Calculated properties

Compound  Symmetry  System  Functional  Remark  Result
gaseous Al(tBu)2  -  name: bis(tert-butyl)aluminium  ωB97X-D3(BJ)  -  Al–C interatomic distance (central atom to ligand) 2.014 Å; ∠C–Al–C 121 deg
missing oxygen atom in amorphous In-Zn oxide with an In-to-Zn atomic ratio of 1:5  -  N = 150 atoms, sample 6, EF − E_CBM = 0, with respect to ½O2  r²SCAN  a learned potential made the glass; not checked against measurements; corrected for the glass's own relaxation  defect formation energy at the lowest-energy site, q = +2 1.73 eV; defect formation energy at the lowest-energy site, q = 0 2.71 eV
a 4-atom W cluster on monolayer MoS2  -  -  r2SCAN+rVV10  this method missed its lab check; reactions weren't searched for, so a lower one may exist  energy of the configuration with broken surface bonds relative to the lowest-energy intact one -4.34 eV
diamond cubic elemental silicon  Fd-3m, No. 227  F–vacancy complex (F_i–V_Si), charge 0, spin 1/2, about Cs symmetry, nucleus: Si with 4 Si at 2.35 to 2.36 Å, 5.82 Å from the atom with the most spin  r2SCAN on HSE06 geometries  the isotropic part lacks core polarization  A_iso(²⁹Si) -21.7 MHz; anisotropic HF interaction constant b for ²⁹Si (defined by A∥ = a + 2b) -2.06 MHz
TeOBr⁻ + Br dissociation channel of electron attachment to an isolated TeOBr2 molecule  -  -  r2SCAN-D4//ωB97X-D3(BJ)  not checked against measurements; a ground state's spin is unsure  thermochemical threshold Eth(0 K) 0.04 eV
gas-phase reaction CBr → C + Br  -  -  r2SCAN-D4//PBE0-D3(BJ)  -  bond dissociation enthalpy at 298 K 349.1 kJ mol⁻¹
β-Si3N4(0001) surface with 6.0 NH2 and 6.0 NH groups per nm²  -  surface N atom (bonded to 2 Si, and to Si of the adsorbate; 1.4 Å below the adsorbate-free surface's top heavy atom) beside the adsorbed product of the step N-H* + N-SiH3* → (N)2SiH2* + H2 (earlier: SiH3(NiPr2) binds at N-H and loses NiPr2 as HNiPr2), θ = 0.67 nm⁻²  HSE06 ΔSCF on r2SCAN+rVV10 geometries  its lab check passed, but had no case like this; the product may have lower forms  N 1s XPS peak position on a binding-energy scale zeroed at the adsorbate-free surface's vacuum level and calibrated with one measured line 400.83 eV; N 1s binding energy shift relative to the substrate peak 0.40 eV
clean RuAl(110) surface  -  surface Al atom (bonded to 6 Ru and 3 Al, and to 2 C and Ru of the adsorbate; 0.1 Å below the adsorbate-free surface's top heavy atom) beside intact adsorbed tricarbonyl(1,3-cyclohexadiene)ruthenium, θ = 1.00 nm⁻²  r2SCAN+rVV10  -  surface–adsorbate Al–Ru bond length 2.67 Å
β-Ga2O3  C2/m  interstitial Li, charge +1  HSE06  -  shortest Li–O interatomic distance 1.74 Å; k_stretch(Li–O) for the nearest O 7.5 eV/Å²; 2nd to 3rd shortest Li–O interatomic distance 1.84 Å; bond-stretching force constant between lithium and each of its 2nd to 3rd closest oxygen atoms 3.7 eV/Å²; Li–O distance (4th nearest O atom) 2.25 Å; Li–O stretching force constant for the 4th nearest O atom -1.1 eV/Å²
the reaction RhCl(PF3)2* → RhCl(PF3)* + PF3* on Rh(111) precovered with 2.5 Cl per nm²  -  1.57 nm² cell  harmonic transition-state theory on RPBE//rev-vdW-DF2  no saddle, as the path falls straight to the products; may be too fast, as any rise to the separated fragments isn't counted  decadic logarithm of the reactive sticking coefficient at 300 °C in the absence of blocking by the layer 0.0
gas-phase ion-pair formation e⁻ + AlH2(nPr) → AlH2⁻ + nPr⁺ (rearranged) + e⁻  -  -  B2GP-PLYP-D3(BJ)//ωB97X-D3(BJ)  not checked against measurements  thermochemical threshold Eth(0 K) 9.47 eV
gas-phase EI fragmentation pathway AsCl2(NCO) + e⁻ → [AsCl2]⁺ + NCO + 2e⁻  -  -  B2GP-PLYP-D3(BJ)//ωB97X-D3(BJ)  not checked against measurements  thermochemical threshold Eth(0 K) 11.96 eV
Cl-adsorbed GaAs(110) (θ = 3.0 Cl/nm², initially adsorbate-free surface)  -  removal of one surface atom as GaCl(g), 1.35 nm² supercell  r2SCAN+rVV10  not checked against measurements; a rebuilt layer, which a real surface needn't reach; an upper bound  ΔE_rem (minimum over sites found, any ligands supplied by the surface) 3.11 eV
AlCl3/Ge(100)-(2×1)-Cl (one Cl bonded to each dimer atom)  -  non-dissociative adsorption, θ = 0.78 nm⁻²  rev-vdW-DF2//r2SCAN+rVV10  not checked against measurements; counts from the monomer, though the vapour can be largely dimers  adsorption energy (negative if bound) -0.68 eV
amorphous Ga-Zn-O with Ga:Zn = 1:1  -  Zn atom (bonded to 4 O; 3.05 Å from the defect) at interstitial H (charge -1; as H on metal; nearest metals Zn at 1.7 Å, Zn at 1.9 Å, Zn at 2.3 Å, Zn at 2.8 Å and Zn at 3.0 Å)  r²SCAN  not checked against measurements; a learned potential made the glass; usually not the lowest form at this charge; includes a lasting rearrangement of the glass; without the cell's charged background, about 0.2 eV higher per unit of positive charge; with the core hole its sign may differ  Zn 1s XPS binding energy shift (initial-state approximation) referenced to the mean of all Zn sites in the defect-free film 0.31 eV; Zn 1s binding energy shift in the initial-state approximation, relative to the same atom without the defect 0.13 eV
reaction MoO2Cl2(g) + 5/2 Si2H6(g) → MoSi2(s) + SiCl2(g) + 2 SiO(g) + 15/2 H2(g)  -  -  ωB97M-V with measured sublimation enthalpies and rev-vdW-DF2's formation energy of the solid  this method missed its lab check  reaction enthalpy ΔH at T = 298 K -0.99 eV
amorphous phase of In-Ga-Zn-O with 1:3:6 cation stoichiometry  -  O atom (bonded to 1 In, 1 Ga and 2 Zn; 3.09 Å from the defect) at an O vacancy (charge 0; the missing O was bonded to 1 Ga and 3 Zn; nearest metals Zn at 1.5 Å, Zn at 1.6 Å, Zn at 1.9 Å, Ga at 2.6 Å and Zn at 3.1 Å)  HSE06 on r2SCAN geometries  such values missed their lab check; a learned potential made the glass; includes a lasting rearrangement of the glass  ¹⁷O quadrupolar coupling constant C_Q -1.84 MHz
amorphous InGaZnO4 quenched at 270 K/ps  -  nearest metal to an H on metal at interstitial H (charge -1)  LAK ΔSCF on r2SCAN geometries  not checked against measurements; a learned potential made the glass; without the cell's charged background, about 0.2 eV higher per unit of positive charge; some sites aren't minima in HSE06; some sites include a lasting rearrangement of the glass; most sites probably have a lower form  ΔEB(Zn 2p) relative to the Zn average in the defect-free film (mean of 14 sites where the atom is Zn) 0.01 eV; lowest Zn 2p binding energy shift among 14 Zn sites with respect to the Zn average in the defect-free film -0.77 eV; shift in Zn 2p core-electron binding energy (ΔCEBE) from the Zn average of the film without defects, maximum of 14 zinc sites 0.57 eV; Zn 2p core-level binding energy shift relative to the Zn average in the defect-free film, averaged over the 9 sites bonded to 3 O and 1 H -0.08 eV; Zn 2p core-level binding energy shift relative to the Zn average in the defect-free film, averaged over the 4 sites bonded to 4 O and 1 H 0.14 eV
trigonal yttrium oxide fluoride  -  Mo at an interstitial site (Mo_i)  DD-RSH-CAM  this charge state isn't settled  shortest Mo–O separation, defect charge +6 1.88 Å; shortest Mo–O separation, defect charge +5 1.86 Å; shortest Mo–O separation, defect charge +4 2.03 Å; shortest Mo–O separation, defect charge +3 2.17 Å; shortest Mo–O separation, defect charge +2 2.23 Å; shortest Mo–O separation, defect charge +1 2.24 Å
7 at.% F-doped silica glass (SiOF) modeled as Si36F8O68  -  one Ne atom, passing through the bottleneck of one cell (ring of 8 Si and 8 O), centred 1.78 Å from the nearest atom of the undeformed glass, tightest contact Ne to F at 2.37 Å  rev-vdW-DF2 on r2SCAN+rVV10 geometries  not checked against measurements; the glass is a bond-switching model; the top is approximate, as no saddle converged  overall permeation barrier along the optimal minimum-energy path (MEP) through the glass, referenced to the isolated gas species 0.44 eV; diffusion activation energy ED (maximum along the most favourable pathway through the glass, measured from the most stable site) 0.55 eV
amorphous In-Zn-O with In:Zn = 1:2  -  O atom (bonded to 1 In and 3 Zn; 2.49 Å from the defect) at an O vacancy holding one H (charge -1; as H on metal; the missing O was bonded to 1 In and 3 Zn; nearest metals In at 1.9 Å, Zn at 1.9 Å, Zn at 2.3 Å, Zn at 2.4 Å and Zn at 3.6 Å)  LAK on r2SCAN geometries  such values missed their lab check; a learned potential made the glass; it may ionize in a larger cell; metals trap two of the electrons, and in HSE06 such forms are almost never as stable as charge +1  ¹⁷O quadrupolar coupling constant C_Q 0.75 MHz
vapor-phase conversion of Pt(CH3)2 into PtH(SiH3)(CH3)2 via SiH4 oxidative addition  -  -  ωB97X-D3(BJ)  a species has a lower, rearranged form; the bond is only partly broken in the product  separation in the product of the silicon and hydrogen atoms whose bond was cleaved 1.70 Å; MBO of the broken Si–H bond in the product 0.48; product Pt-Si bond length (bond formed by the reaction) 2.38 Å; Mayer bond order of the new Pt-Si bond in the product 0.73; product Pt-H bond length (bond formed by the reaction) 1.69 Å; Mayer bond order of the new Pt-H bond in the product 0.45
NiSi (MnP-type), (011) twin boundary, As on Si site  -  Γ = 1/0.66 atoms/nm²  RPBE  not checked against measurements  segregation energy at the most stable site, relative to a substitutional site in bulk NiSi (negative = favorable segregation) -0.06 eV
calcium and tantalum co-doped AlN, rocksalt phase, at 33.3% and 16.7% of the cation sites, respectively  -  fully relaxed, single Al24Ca16Ta8N48 SQS  LDA  the same calculation in r2SCAN+rVV10 missed its lab check  energy difference from the wurtzite phase, E − E_wurtzite -7.5 meV per formula unit